DFT results

## gaseous Co(CO)3(NO), name: tricarbonyl(nitrosyl)cobalt
ωB97M-V//ωB97X-D3(BJ) results
remark: spin-contaminated
N-centred 2p character of the orbital holding the additional electron in the structurally relaxed anion: 50 %
O-centred 2p character of the orbital holding the additional electron in the structurally relaxed anion: 41 %
C-centred 2p character of the orbital holding the additional electron in the structurally relaxed anion: 4 %
RMS radius of the excess-electron orbital in the relaxed anion: 1.5 angstrom

## gaseous NHCl, name: chlorohydridonitrogen
ωB97M-V//ωB97X-D3(BJ) results
N-centred 2p character of the orbital holding the additional electron in the structurally relaxed anion: 85 %
Cl-centred 3p character of the orbital holding the additional electron in the structurally relaxed anion: 13 %
RMS radius of the excess-electron orbital in the relaxed anion: 1.4 angstrom

## gaseous GaH3(NCMe), name: (acetonitrile)trihydridogallium
ωB97M-V//ωB97X-D3(BJ) results
N-centred 2p character of the orbital holding the additional electron in the structurally relaxed anion: 36 %
C-centred 2p character of the orbital holding the additional electron in the structurally relaxed anion: 34 %
C-centred 2s character of the orbital holding the additional electron in the structurally relaxed anion: 12 %
H-centred 1s character of the orbital holding the additional electron in the structurally relaxed anion: 8 %
fraction of the excess-electron orbital not spanned by the occupied free-atom shells at the anion equilibrium geometry: 11 %
RMS radius of the excess-electron orbital in the relaxed anion: 1.9 angstrom

## gaseous Sn(NEtMe)3, name: tris(ethylmethylamido)tin
ωB97M-V//ωB97X-D3(BJ) results
N-centred 2p character of the orbital holding the additional electron in the structurally relaxed anion: 44 %
Sn-centred 5p character of the orbital holding the additional electron in the structurally relaxed anion: 25 %
Sn-centred 5s character of the orbital holding the additional electron in the structurally relaxed anion: 16 %
H-centred 1s character of the orbital holding the additional electron in the structurally relaxed anion: 8 %
RMS radius of the excess-electron orbital in the relaxed anion: 2.2 angstrom

## gaseous NHtBu, name: tert-butylaminyl radical
ωB97M-V//ωB97X-D3(BJ) results
N-centred 2p character of the orbital holding the additional electron in the structurally relaxed anion: 85 %
C-centred 2p character of the orbital holding the additional electron in the structurally relaxed anion: 6 %
RMS radius of the excess-electron orbital in the relaxed anion: 1.5 angstrom